Calculated properties

At the LDA level, hexagonal Cd3Ni2Zr in No. 191 shows an atomic volume of 17 A^3/atom.